DFT results

At the transition-state theory on rev-vdW-DF2//r²SCAN+rVV10 level, H2 adsorbed on a full inhibitor layer of acetylacetone (enol) (bound by Hacac + NH2* → C5H7O2* + NH3; 3.4 per nm²) on a-Si3N4 with an areal density of 4.3 per nm² for NH2 and 4.3 per nm² for NH (A = 1.16 nm², P = 10 Pa) (remark: r2SCAN+rVV10 missed its lab check on layers' densities and losses; one patch of a glass that a learned potential made; the slab has a lower form) shows a log10 θ_mol,eq (fractional, non-reactive) at 250 °C of -7.7. According to transition-state theory on optB88-vdW//r²SCAN+rVV10, MoCl5 adsorbed on a full inhibitor layer of trimethoxy(propyl)silane (bound by Si(nPr)(OMe)3 → SiC5H13O2* + CH2O* + ½ H2; 2.0 per nm²), less one molecule per cell, on bare Mo(110) (1.54 nm² cell, gas at 10 Pa) (remark: not checked against measurements; its electronic state is in doubt; with estimated vibrations) has a log10 θ_mol,eq (fractional, non-reactive) at 400 °C of 0.0. At the transition-state theory on optB88-vdW//r²SCAN+rVV10 level, Hf(NO3)4 adsorbed on a full inhibitor layer of acetic acid (bound by AcOH → C2H3O2* + ½ H2; 7.4 per nm²), less one molecule per cell, on bare W(110) (1.48 nm² cell, gas at 10 Pa) (remark: not checked against measurements; the adsorbed precursor is ionized, so this holds only at about one per cell; with estimated vibrations) shows a log10 θ_mol,eq (fractional, non-reactive) at 250 °C of -2.5. At the transition-state theory on HSE06-D3(BJ)//r²SCAN+rVV10 level, H2O adsorbed on a full inhibitor layer of bis(dimethylamino)dimethylsilane (bound by SiMe2(NMe2)2 + H* → SiC4H12N* + C2H7N; 1.7 per nm²) on amorphous HfO2 with 6.7 OH per nm² (1.19 nm² cell, gas at 10 Pa) (remark: r2SCAN+rVV10 missed its lab check on layers' densities and losses; one patch of a glass that a learned potential made) shows a log10 θ_mol,eq (fractional, non-reactive) at 250 °C of -6.1.